First-principles data

Q: What does HSE give for a film, in (110) orientation, of MnTlCs2Cl6 (thickness ≈ 8 Å, indices referred to the ordered cell, F substituted for the outermost Cl)?
A: The electron affinity is 3.91 eV.

Task: estimate the HSE03 result for a 2D form of triclinic SiAsS in P-1, no. 2 (4-layer-thick film) (remark: doubtful: the cell may not be fully relaxed).
Answer: electron affinity 3.75 eV

Q: What does optB88-vdW give for the (100) surface of Li3NbO4 in I4/mmm (4.1 Å film)?
A: The electron affinity is 2.66 eV.

Q: What does GGA-PBEsol give for rhombohedral ordered Cd0.25Hg0.75Te(11-20) surface in R3m, no. 160 (4.6 Å thick film)?
A: The electron affinity is 3.63 eV.